Crystal  Symmetry  System  Functional  Remark  Highest-frequency Γ mode without LO–TO splitting [1/cm]
Cd2Rb2S4Sr  C2/m, No. 12  -  r2SCAN+D3(BJ)  without LO-TO splitting  301
Fe2NiPd  Cmmm  on the lattice of Fe2PtPd  r2SCAN  without LO-TO splitting  244
Ba2ClSb  R-3m, No. 166  -  PET-OMAD-S (machine-learned potential)  without LO-TO splitting  120
In3Ru  P42/mnm, No. 136  +1% isotropic strain within the (110) plane  PET-OMAD-S+D3(BJ) (machine-learned potential)  without LO-TO splitting  263